[DFT-PBEsol] Pb4ZnSeTe4 (Cm): ρ_calc = 7.972 g cm⁻³, ⟨d_NN⟩ = 2.890 angstrom, a-axis length = 14.77 angstrom, lattice parameter b = 4.429 angstrom, c-axis lattice parameter = 11.10 angstrom, interaxial angle β in the conventional cell = 121.6 deg